r²SCAN+rVV10//rev-vdW-DF2 predicts that AlH3(N(CH3)3) on W(110) (remark: the same calculation in rev-vdW-DF2 missed its lab check on binding energies) has a harmonic-oscillator adsorption free energy at 10 Pa, 200 °C of -3.04 eV, a harmonic-oscillator adsorption free energy at 10 Pa, 300 °C of -2.77 eV and a harmonic-oscillator adsorption free energy at 10 Pa, 400 °C of -2.50 eV.
rev-vdW-DF2 predicts that Al(CH3CH(CH2)CH3)Br2 adsorbed on the aluminum-terminated (110) surface of γ-phase TiAl (remark: this method missed its lab check on binding energies) has a harmonic-oscillator adsorption free energy at 10 Pa, 200 °C of -0.56 eV, a harmonic-oscillator adsorption free energy at 10 Pa, 300 °C of -0.27 eV and a harmonic-oscillator adsorption free energy at 10 Pa, 400 °C of 0.01 eV.
optB88-vdW//rev-vdW-DF2 gives Ni(111) with adsorbed C6H6 (remark: the same calculation in rev-vdW-DF2 missed its lab check on binding energies) a harmonic-oscillator adsorption free energy at 10 Pa, 200 °C of -0.41 eV, a harmonic-oscillator adsorption free energy at 10 Pa, 300 °C of -0.15 eV and a harmonic-oscillator adsorption free energy at 10 Pa, 400 °C of 0.11 eV.
r²SCAN+rVV10//rev-vdW-DF2 gives HF adsorbed on Si-terminated C49-TiSi2(021) (axes a < c < b) (remark: the same calculation in rev-vdW-DF2 missed its lab check on binding energies) a harmonic-oscillator adsorption free energy at 10 Pa, 200 °C of 0.68 eV, a harmonic-oscillator adsorption free energy at 10 Pa, 300 °C of 0.87 eV and a harmonic-oscillator adsorption free energy at 10 Pa, 400 °C of 1.06 eV.
r²SCAN+rVV10//rev-vdW-DF2 gives CH3CH2CH3 adsorbed on the nitrogen-terminated (10-11) face of epsilon-phase TaN (remark: the same calculation in rev-vdW-DF2 missed its lab check on binding energies) a harmonic-oscillator adsorption free energy at 10 Pa, 200 °C of 0.35 eV, a harmonic-oscillator adsorption free energy at 10 Pa, 300 °C of 0.59 eV and a harmonic-oscillator adsorption free energy at 10 Pa, 400 °C of 0.81 eV.
optB88-vdW//rev-vdW-DF2 predicts that CH3CH(CH3)NCH2(ads) on NiSi(111) with Ni/Si termination (remark: the same calculation in rev-vdW-DF2 missed its lab check on binding energies) has a harmonic-oscillator adsorption free energy at 10 Pa, 200 °C of -1.05 eV, a harmonic-oscillator adsorption free energy at 10 Pa, 300 °C of -0.76 eV and a harmonic-oscillator adsorption free energy at 10 Pa, 400 °C of -0.47 eV.
RPBE//rev-vdW-DF2 gives SiI2 adsorbed on Si-terminated hexagonal MoSi2(10-11) (remark: the same calculation in rev-vdW-DF2 missed its lab check on binding energies; the surface itself rearranges) a harmonic-oscillator adsorption free energy at 10 Pa, 200 °C of -0.25 eV, a harmonic-oscillator adsorption free energy at 10 Pa, 300 °C of 0.02 eV and a harmonic-oscillator adsorption free energy at 10 Pa, 400 °C of 0.29 eV.
r²SCAN+rVV10//rev-vdW-DF2 predicts that cyclopentadiene (C5H6) on the mixed Al/Co termination of CoAl(110) (remark: the same calculation in rev-vdW-DF2 missed its lab check on binding energies; the slab's lower magnetic state isn't used) has a harmonic-oscillator adsorption free energy at 10 Pa, 200 °C of -1.00 eV, a harmonic-oscillator adsorption free energy at 10 Pa, 300 °C of -0.71 eV and a harmonic-oscillator adsorption free energy at 10 Pa, 400 °C of -0.43 eV.
RPBE//rev-vdW-DF2 gives HCHO(ads) on Al3Sc(111) with Al/Sc termination (remark: the same calculation in rev-vdW-DF2 missed its lab check on binding energies) a harmonic-oscillator adsorption free energy at 10 Pa, 200 °C of -0.12 eV, a harmonic-oscillator adsorption free energy at 10 Pa, 300 °C of 0.14 eV and a harmonic-oscillator adsorption free energy at 10 Pa, 400 °C of 0.39 eV.
rev-vdW-DF2 predicts that IrF4 adsorbed on Ir(211) (remark: this method missed its lab check on binding energies; some starts fell apart, so it may be short-lived) has a harmonic-oscillator adsorption free energy at 10 Pa, 200 °C of -1.98 eV, a harmonic-oscillator adsorption free energy at 10 Pa, 300 °C of -1.71 eV and a harmonic-oscillator adsorption free energy at 10 Pa, 400 °C of -1.45 eV.
rev-vdW-DF2 predicts that Ru(0001) with adsorbed AlH2Cl (remark: this method missed its lab check on binding energies) has a harmonic-oscillator adsorption free energy at 10 Pa, 200 °C of -2.34 eV, a harmonic-oscillator adsorption free energy at 10 Pa, 300 °C of -2.09 eV and a harmonic-oscillator adsorption free energy at 10 Pa, 400 °C of -1.85 eV.
r²SCAN+rVV10//rev-vdW-DF2 gives Mo(111) with adsorbed MoF5 (remark: the same calculation in rev-vdW-DF2 missed its lab check on binding energies; some starts fell apart, so it may be short-lived) a harmonic-oscillator adsorption free energy at 10 Pa, 200 °C of -4.13 eV, a harmonic-oscillator adsorption free energy at 10 Pa, 300 °C of -3.83 eV and a harmonic-oscillator adsorption free energy at 10 Pa, 400 °C of -3.53 eV.
rev-vdW-DF2 predicts that adsorbed CH3I on the Si-terminated (011) surface of MnP-type RhSi (axis convention b < a < c) (remark: this method missed its lab check on binding energies) has a harmonic-oscillator adsorption free energy at 10 Pa, 200 °C of 0.42 eV, a harmonic-oscillator adsorption free energy at 10 Pa, 300 °C of 0.63 eV and a harmonic-oscillator adsorption free energy at 10 Pa, 400 °C of 0.85 eV.
optB88-vdW//rev-vdW-DF2 gives CH3C(O)CHCCH2(ads) on IrAl(110) with Al/Ir termination (remark: the same calculation in rev-vdW-DF2 missed its lab check on binding energies) a harmonic-oscillator adsorption free energy at 10 Pa, 200 °C of -1.19 eV, a harmonic-oscillator adsorption free energy at 10 Pa, 300 °C of -0.88 eV and a harmonic-oscillator adsorption free energy at 10 Pa, 400 °C of -0.57 eV.
rev-vdW-DF2 gives SiI3N(CH3)2 on Si-terminated Mo5Si3(110) (remark: this method missed its lab check on binding energies) a harmonic-oscillator adsorption free energy at 10 Pa, 200 °C of 0.41 eV, a harmonic-oscillator adsorption free energy at 10 Pa, 300 °C of 0.70 eV and a harmonic-oscillator adsorption free energy at 10 Pa, 400 °C of 0.98 eV.
r²SCAN+rVV10//rev-vdW-DF2 gives SiH2Cl2 on Si-terminated HfSi(210) (b < c < a setting) (remark: the same calculation in rev-vdW-DF2 missed its lab check on binding energies) a harmonic-oscillator adsorption free energy at 10 Pa, 200 °C of -0.50 eV, a harmonic-oscillator adsorption free energy at 10 Pa, 300 °C of -0.24 eV and a harmonic-oscillator adsorption free energy at 10 Pa, 400 °C of 0.01 eV.
r²SCAN+rVV10//rev-vdW-DF2 gives SiH3Cl adsorbed on Si-terminated ZrSi2(021) (axes c < a < b) (remark: the same calculation in rev-vdW-DF2 missed its lab check on binding energies) a harmonic-oscillator adsorption free energy at 10 Pa, 200 °C of 0.66 eV, a harmonic-oscillator adsorption free energy at 10 Pa, 300 °C of 0.89 eV and a harmonic-oscillator adsorption free energy at 10 Pa, 400 °C of 1.11 eV.
RPBE//rev-vdW-DF2 predicts that SiCl2I2 surface species on an WSi2(112) slab (tetragonal, Si-terminated) (remark: the same calculation in rev-vdW-DF2 missed its lab check on binding energies; an adsorbate has partly split) has a harmonic-oscillator adsorption free energy at 10 Pa, 200 °C of 0.77 eV, a harmonic-oscillator adsorption free energy at 10 Pa, 300 °C of 1.02 eV and a harmonic-oscillator adsorption free energy at 10 Pa, 400 °C of 1.26 eV.
optB88-vdW//rev-vdW-DF2 predicts that cyclo-[CH2CH2CH2CH2CH2] on Si-terminated TaSi2(10-12) (remark: the same calculation in rev-vdW-DF2 missed its lab check on binding energies) has a harmonic-oscillator adsorption free energy at 10 Pa, 200 °C of 0.60 eV, a harmonic-oscillator adsorption free energy at 10 Pa, 300 °C of 0.83 eV and a harmonic-oscillator adsorption free energy at 10 Pa, 400 °C of 1.05 eV.
rev-vdW-DF2 gives Rh(211) with adsorbed HCOOH (remark: this method missed its lab check on binding energies) a harmonic-oscillator adsorption free energy at 10 Pa, 200 °C of 0.18 eV, a harmonic-oscillator adsorption free energy at 10 Pa, 300 °C of 0.42 eV and a harmonic-oscillator adsorption free energy at 10 Pa, 400 °C of 0.66 eV.
rev-vdW-DF2 gives Ti(N(CH3)2)4/Al3Ti(110) (Al-terminated) (remark: this method missed its lab check on binding energies) a harmonic-oscillator adsorption free energy at 10 Pa, 200 °C of 0.38 eV, a harmonic-oscillator adsorption free energy at 10 Pa, 300 °C of 0.77 eV and a harmonic-oscillator adsorption free energy at 10 Pa, 400 °C of 1.15 eV.
rev-vdW-DF2 predicts that Ni(CH2CHCH2)Cp adsorbed on Si-terminated NiSi2(111) (remark: this method missed its lab check on binding energies) has a harmonic-oscillator adsorption free energy at 10 Pa, 200 °C of -0.30 eV, a harmonic-oscillator adsorption free energy at 10 Pa, 300 °C of -0.01 eV and a harmonic-oscillator adsorption free energy at 10 Pa, 400 °C of 0.27 eV.
optB88-vdW//rev-vdW-DF2 predicts that AlCpCl2 adsorbed on Al-terminated Al3Ta(110) (remark: the same calculation in rev-vdW-DF2 missed its lab check on binding energies) has a harmonic-oscillator adsorption free energy at 10 Pa, 200 °C of -1.07 eV, a harmonic-oscillator adsorption free energy at 10 Pa, 300 °C of -0.79 eV and a harmonic-oscillator adsorption free energy at 10 Pa, 400 °C of -0.52 eV.
optB88-vdW//rev-vdW-DF2 predicts that RhCl3(ads) on RhAl(110) with Al/Rh termination (remark: the same calculation in rev-vdW-DF2 missed its lab check on binding energies; some starts fell apart, so it may be short-lived) has a harmonic-oscillator adsorption free energy at 10 Pa, 200 °C of -3.19 eV, a harmonic-oscillator adsorption free energy at 10 Pa, 300 °C of -2.92 eV and a harmonic-oscillator adsorption free energy at 10 Pa, 400 °C of -2.64 eV.
optB88-vdW//rev-vdW-DF2 gives SiH3F adsorbed on Si-terminated CoSi2(111) (remark: the same calculation in rev-vdW-DF2 missed its lab check on binding energies) a harmonic-oscillator adsorption free energy at 10 Pa, 200 °C of 0.74 eV, a harmonic-oscillator adsorption free energy at 10 Pa, 300 °C of 0.95 eV and a harmonic-oscillator adsorption free energy at 10 Pa, 400 °C of 1.15 eV.
r²SCAN+rVV10//rev-vdW-DF2 predicts that I2 on Si-terminated NbSi2(10-12) (remark: the same calculation in rev-vdW-DF2 missed its lab check on binding energies; some starts fell apart, so it may be short-lived) has a harmonic-oscillator adsorption free energy at 10 Pa, 200 °C of 0.42 eV, a harmonic-oscillator adsorption free energy at 10 Pa, 300 °C of 0.65 eV and a harmonic-oscillator adsorption free energy at 10 Pa, 400 °C of 0.87 eV.
r²SCAN+rVV10//rev-vdW-DF2 gives CH3CH(CH3)NC(CH3)NC(CH3)CH3 on Ni-terminated delta-Ni2Si(100) (axes b < a < c) (remark: the same calculation in rev-vdW-DF2 missed its lab check on binding energies) a harmonic-oscillator adsorption free energy at 10 Pa, 200 °C of -1.23 eV, a harmonic-oscillator adsorption free energy at 10 Pa, 300 °C of -0.90 eV and a harmonic-oscillator adsorption free energy at 10 Pa, 400 °C of -0.58 eV.
r²SCAN+rVV10//rev-vdW-DF2 predicts that atomic I adsorbed on Al-terminated θ-CuAl2(001) (remark: the same calculation in rev-vdW-DF2 missed its lab check on binding energies) has a harmonic-oscillator adsorption free energy at 10 Pa, 200 °C of -2.00 eV, a harmonic-oscillator adsorption free energy at 10 Pa, 300 °C of -1.80 eV and a harmonic-oscillator adsorption free energy at 10 Pa, 400 °C of -1.60 eV.
rev-vdW-DF2 predicts that Cu(111) slab with adsorbed atomic Cl (remark: this method missed its lab check on binding energies) has a harmonic-oscillator adsorption free energy at 10 Pa, 200 °C of -2.40 eV, a harmonic-oscillator adsorption free energy at 10 Pa, 300 °C of -2.19 eV and a harmonic-oscillator adsorption free energy at 10 Pa, 400 °C of -1.99 eV.